{"compound": "tetragonal (P42/nmc) phase of Hf0.5Zr0.5O2 with cation-site Al on 6.25% of cation sites and anion-site Cl on 3.12% of anion sites", "system": "zero stress, one Hf15Zr15Al2O62Cl2 special quasirandom structure (SQS)", "method": "DFT (r2SCAN)", "remark": "not checked against measurements", "theoretical band-gap energy (counting any defect levels) [eV]": 4.64}